Calculated properties

[DFT-r2SCAN] Ga2TaNb3O12 (C2/m, monoclinic): B0 = 233 GPa
[r2SCAN+rVV10] AgAuAs2Te2 (P-1, triclinic): B0 = 32 GPa
[DFT-r2SCAN] Ba12Hf6Zr5TiO36 (C2/m, monoclinic): B0 = 168 GPa
[DFT-r2SCAN] ThCu2Si2 (I4/mmm, tetragonal): B0 = 138 GPa